DFT results

HLE17 predicts that a 2D form of Cu2HfSe3 (P21/m) (1-layer-thick film) has an electron affinity of 5.62 eV. DFT-PBEsol gives the (010) surface of cotunnite HfO2 (Pnma) (9.9 Å film) a surface energy of 1.44 J/m2. DFT (LDA) predicts that Au_Cd (next to 4 S) in Mg2Cd3S4Te (I-4m2) (sublattice concentration 1/15) (remark: doubtful: the moment doesn't fit the electron count, so bands are partly filled on this k-mesh) has a calculated widest gap near the Fermi level of 0.893 eV and a calculated gap between filled and empty levels of 0.000 eV. DFT-r2SCAN predicts that Ag2CrO2 (P-3m1) has a calculated band gap of 0.00 eV. DSH predicts that N substituting for P in Mg2Sn2PAs3 (C2) (1 in 4) has a calculated widest gap near the Fermi level of 1.255 eV and a calculated gap between filled and empty levels of 1.255 eV. DFT-r2SCAN predicts that the VGaO3 (10-10) surface (P63/mmc) (5.5 Å thick film) has a density of states within about 0.2 eV of the Fermi level of 0.228 states/eV per atom, a spin polarisation near the Fermi level of 100 % and a largest spin moment on one atom of 1.623 μB. DFT-HSE06 predicts that the (101) surface of RbCaCl3 (P4/mbm) (6.5 Å film) has a calculated smallest direct gap of 5.623 eV. mBEEF predicts that a neutral Pt vacancy in La3Pt2NiZn3 (P-62m) (27-atom cell, from the pure elements) (remark: doubtful: it includes the strain energy of another functional's geometry) has a defect formation energy of 2.12 eV. vdW-DF3-opt2 gives TiRhP (F-43m) a volume of 15.7 Å³/atom. HISS gives Pt_Ag (4-fold site) in LaAg2Al2 (Cmme) (sublattice concentration 1/12) a density of states within about 0.4 eV of the Fermi level of 0.463 states/eV per atom. r2SCAN+rVV10+SOC gives the (010) surface of η-AuSn4 (Ccce) (17.6 Å film) (remark: doubtful: it includes the strain energy of another functional's geometry) a surface energy of 0.59 J/m2. DSH predicts that rhombohedral lanthanum gallium oxide (R-3c) has a calculated widest gap near the Fermi level of 6.492 eV and a calculated gap between filled and empty levels of 6.492 eV. Experiment gives LaGaO3 (orthorhombic perovskite, Pnma) a band gap of 4.4 eV. DFT (LDA) gives Cu_Cd (site 2 of 3) in cadmium(II) oxide (R3m) (sublattice concentration 1/21) a calculated gap between filled and empty levels of 0.000 eV. DFT-HSE06 predicts that the RuCuZn2 (110) surface (Fm-3m) (6.2 Å thick film) (remark: doubtful: the average over energy may be far from the value at the Fermi level itself, and can even change the other way) has a density of states within about 0.2 eV of the Fermi level of 0.372 states/eV per atom. DFT-PBEsol predicts that the (11-20) surface of RaCa2As2 (P-3m1) (12.2 Å film) has a surface energy of 0.71 J/m2. PET-OMat-S (machine-learned potential) predicts that the Zr4NbGa3 (101) surface (I4/mcm) (11.7 Å thick film) has a surface energy of 1.66 J/m2.